monoclinic ZrO2(-111) hydroxylated to 4.5 bridging OH nm⁻², ordered monolayer of the aminosilane C12H29NSi (O-H* + R-SiMe2(NMe2) → O-SiMe2R* + HNMe2, R = octyl), 2.25 molecules per nm², 1 per cell; BEEF-vdW on rev-vdW-DF2 geometries (remark: not checked against measurements; includes a rearrangement of the surface); energy of reaction per attached molecule starting from the unfunctionalised substrate and the gas (negative if downhill) -1.40 eV